Calculated properties

We ran PBEsol ΔSCF on r2SCAN+rVV10 geometries on a surface Mo atom (bonded to O and 10 Mo, and to Cl of the adsorbate; 1.1 Å below the adsorbate-free surface's top heavy atom; one of 4 alike) beside reacted HfCl4 (split into Cl3Hf (on Mo and O) and Cl (on Mo)) on Mo(110)-(2×1) with 0.5 ML of O in threefold hollow sites (adsorption density 0.89 nm⁻²) (remark: its lab check passed, but had no case like this; other products may be lower) and found that its Mo 3d5/2 core-level binding energy (CLBE, Fermi-level reference, aligned to one measured peak) is 227.96 eV and its binding energy offset of the molybdenum 3d5/2 photoemission peak from the substrate's own peak is 0.07 eV.